r2SCAN+rVV10 predicts that a neutral Si atom on Ga's site in clean GaP (110) (1.25 nm² cell) has a mean length of the Si atom's bonds to the host (in the top atomic layer) of 2.26 Å, a mean length of the Si atom's bonds to the host (in the second atomic layer) of 2.28 Å, a mean length of the Si atom's bonds to the host (in the third atomic layer) of 2.28 Å, a mean length of the Si atom's bonds to the host (in the fourth atomic layer) of 2.29 Å and a mean length of the Si atom's bonds to the host (in the sixth atomic layer) of 2.29 Å.

r2SCAN+rVV10 predicts that a neutral Si atom on C's site in clean diamond(001)-(2×1) surface (1.01 nm² cell) (remark: includes a rearrangement of the surface; its electronic state is in doubt) has a mean length of the Si atom's bonds to the host (in the top atomic layer) of 1.91 Å.